## near-interfacial V_O in an amorphous HfO2/In2O3 bilayer, both layers amorphous, at a depth of 1.6 Å in amorphous In2O3 from interface 2, 4-fold coordinated by In
HSE06 results
remark: one site in one model; one charge is only metastable; a nearby site is lower; a lower state of another sort isn't counted; not converged with the cell's size; a lower structure may be missing; this method missed its lab check
defect level (+2/0) above E_V of a-In2O3: 3.09 eV
E_CBM(a-In2O3) − ε(+2/0): -1.05 eV
defect level (+2/0) above E_V of a-HfO2: 3.11 eV
E_CBM(a-HfO2) − ε(+2/0): 2.44 eV